{"formula": "cubic TiN", "sg": "Fm-3m", "case": "(100) cleavage through a layer of interstitial B, areal density of B 2.79 per nm² (1 every 4 planar primitive cells), neutral cell, cut across a 2.12 Å interlayer gap, mixed Ti/N termination on each face", "xc": "DFT (r2SCAN)", "traction (at a rigid opening of 2.2 Å) [GPa]": 1.56}
{"formula": "hexagonal Co", "sg": "P6_3/mmc", "case": "(0001) cleavage through a layer of substitutional Hf on Co sites, Hf areal density 4.78 nm⁻², i.e. 1 per 4 in-plane primitive cells, uncharged cell, interlayer spacing 1.98 Å at the cut", "xc": "DFT (PBEsol)", "traction (at a rigid opening of 2.2 Å) [GPa]": 6.44}
{"formula": "ZnTe", "sg": "F-43m", "case": "cleavage on the (111) plane, cut between atomic planes 2.65 Å apart, with Zn outermost on one side and Te on the other", "xc": "DFT (r2SCAN)", "traction (at a rigid opening of 1.05 Å) [GPa]": 9.17, "traction (at a rigid opening of 1.4 Å) [GPa]": 7.30, "traction (at a rigid opening of 1.9 Å) [GPa]": 4.57, "traction (at a rigid opening of 2.6 Å) [GPa]": 2.02, "traction (at a rigid opening of 3.6 Å) [GPa]": 0.59}
{"formula": "hexagonal Ru", "sg": "P6_3/mmc", "case": "(0001) cleavage through a layer of substitutional Cr on Ru sites, Cr areal density 3.95 nm⁻², i.e. 1 per 4 in-plane primitive cells, uncharged cell, interlayer spacing 2.13 Å at the cut", "xc": "DFT (r2SCAN)", "remark": "r2SCAN probably overstates the clean faces' magnetism", "traction (at a rigid opening of 0.25 Å) [GPa]": 30.4, "traction (at a rigid opening of 0.45 Å) [GPa]": 37.1, "traction (at a rigid opening of 0.55 Å) [GPa]": 37.7, "traction (at a rigid opening of 0.65 Å) [GPa]": 37.2, "traction (at a rigid opening of 0.9 Å) [GPa]": 33.2, "traction (at a rigid opening of 1.4 Å) [GPa]": 21.4}
{"formula": "cubic Mo", "sg": "Im-3m", "case": "(100) cleavage through a layer of substitutional In on Mo sites, In areal density 2.52 nm⁻², i.e. 1 per 4 in-plane primitive cells, uncharged cell, interlayer spacing 1.58 Å at the cut", "xc": "DFT (r2SCAN)", "remark": "r2SCAN probably overstates the clean faces' magnetism", "traction (at a rigid opening of 0.25 Å) [GPa]": 26.8, "traction (at a rigid opening of 0.45 Å) [GPa]": 35.2, "traction (at a rigid opening of 0.65 Å) [GPa]": 37.2, "traction (at a rigid opening of 0.9 Å) [GPa]": 34.4, "traction (at a rigid opening of 1.4 Å) [GPa]": 24.1, "traction (at a rigid opening of 2.2 Å) [GPa]": 10.8}
{"formula": "BaSnO3", "sg": "Pm-3m", "case": "cleavage on the (110) plane, cubic perovskite structure, a cut that shares one atomic plane's atoms between the two sides, with O outermost on both sides", "xc": "DFT (r2SCAN)", "remark": "this cut was chosen for its relaxed work, and a flat one may break fewer bonds", "traction (at a rigid opening of 1.05 Å) [GPa]": 19.8, "traction (at a rigid opening of 1.4 Å) [GPa]": 14.3, "traction (at a rigid opening of 1.9 Å) [GPa]": 8.11, "traction (at a rigid opening of 2.6 Å) [GPa]": 3.43, "traction (at a rigid opening of 3.6 Å) [GPa]": 1.02}
{"formula": "tetragonal MoSi2", "sg": "I4/mmm", "case": "(001) cleavage through a layer of substitutional V on Mo sites, C11b, V areal density 2.44 atoms/nm², i.e. 1 per 4 primitive cells of the cleavage plane, no net charge, cleavage between layers separated by 1.33 Å, symmetric Si termination", "xc": "DFT (r2SCAN)", "traction (at a rigid opening of 2.2 Å) [GPa]": 5.04}